Calculated properties

r2SCAN on r2SCAN+rVV10 geometries predicts that a surface Si atom (bonded to 3 N, and to O of the adsorbate; 0.3 Å below the adsorbate-free surface's top heavy atom) beside intact adsorbed H2O2 on bare (0001) β-Si3N4 (θ = 0.67 nm⁻²) (remark: the surface is metastable, as it has a lower form; at best metastable, as a reacted form is lower) has a Bader charge on Si in the ground state of 3.06 e and a q_Bader(Si) with the core hole (hole charge included) of 3.00 e.

r2SCAN on r2SCAN+rVV10 geometries predicts that a surface Si atom (bonded to 3 Si, and to B of the adsorbate; 1.2 Å below the adsorbate-free surface's top heavy atom) beside reacted BCl3 (split into BCl2 (on Si) and Cl (on Si)) on bare Si(111), with adatoms and rest atoms (2×2) (coverage 0.65 per nm²) (remark: the real surface's full reconstruction is left out; other products may be lower) has a Bader charge on Si in the ground state of 0.53 e and a q_Bader(Si) with the core hole (hole charge included) of -1.10 e.